With HSE06, we obtain for hexagonal N4Si2V (#194) a computed least direct gap of 0.35 eV.
Calculations on rhombohedral Au7Ga3InO14Rh3 (#146) with HSE06 yield a computed least direct gap of 2.26 eV and a computed band gap with spin-orbit coupling of 1.59 eV.
Calculations on RuO2F2 (Cmce) with HSE06+D3 yield a computed least direct gap of 2.87 eV, a density of 4.31 g/cm³ and an energy above competing phases of 303 meV/atom.
Calculations on rhombohedral La3O14PrSn4 (#166) with HSE06 (remark: 4f levels left out) yield a computed least direct gap of 4.39 eV and a computed band gap with spin-orbit coupling of 4.38 eV.
Calculations on monoclinic S6Sb4Se (#3) with HSE06 yield a computed least direct gap of 1.36 eV.
Calculations on tetragonal S2Si (#137) with HSE06 yield a computed least direct gap of 2.96 eV.
With HSE06, we obtain for monoclinic As4Ru (#14) a computed least direct gap of 0.95 eV and a computed band gap with spin-orbit coupling of 0.72 eV.
With HSE06, we obtain for orthorhombic O2Sb2Sr5 (#46) a computed least direct gap of 2.04 eV.